{"compound": "Ga2CrS4", "space_group": "C2/m, #12", "method": "r²SCAN+rVV10", "remark": "the magnetic order is undecided", "magnetic moment per atom [Bohr magnetons per atom]": 0.00}
{"compound": "Ti8Ta17W7", "space_group": "Fm-3m, #225", "method": "r2SCAN meta-GGA", "magnetic moment per atom [Bohr magnetons per atom]": 0.20}
{"compound": "NaTh2(AsO4)3", "space_group": "Cc", "method": "r2SCAN meta-GGA", "magnetic moment per atom [Bohr magnetons per atom]": 0.00}
{"compound": "orthorhombic Y2Mo3O12", "space_group": "Pbcn, #60", "method": "DFT (PBEsol)", "magnetic moment per atom [Bohr magnetons per atom]": 0.00}